Simulation summary

* GaSb3(PO4)6 in R3: DFT-r2SCAN formation energy per atom -2.09 eV/atom